[HSE06 + SOC] delafossite CuYO2 (R-3m, #166), electron carriers: maximum power factor divided by relaxation time at room temperature = 12 ×10¹⁰ W/(m K² s), maximum power factor divided by relaxation time at 600 K = 32 ×10¹⁰ W/(m K² s), maximum power factor divided by relaxation time at 900 K = 59 ×10¹⁰ W/(m K² s)
[HSE06 + SOC] matlockite-type PbIF, free holes: maximum power factor divided by relaxation time at room temperature = 13 ×10¹⁰ W/(m K² s), maximum power factor divided by relaxation time at 600 K = 29 ×10¹⁰ W/(m K² s), maximum power factor divided by relaxation time at 900 K = 45 ×10¹⁰ W/(m K² s)
[HSE06 + SOC] Sr3Ta2O8 (C2/c), electrons: maximum power factor divided by relaxation time at room temperature = 8.9 ×10¹⁰ W/(m K² s), maximum power factor divided by relaxation time at 600 K = 13 ×10¹⁰ W/(m K² s), maximum power factor divided by relaxation time at 900 K = 14 ×10¹⁰ W/(m K² s)
[HSE06 + SOC] CuMgAs (P4/nmm, #129), free holes: maximum power factor divided by relaxation time at room temperature = 12 ×10¹⁰ W/(m K² s), maximum power factor divided by relaxation time at 600 K = 30 ×10¹⁰ W/(m K² s), maximum power factor divided by relaxation time at 900 K = 50 ×10¹⁰ W/(m K² s)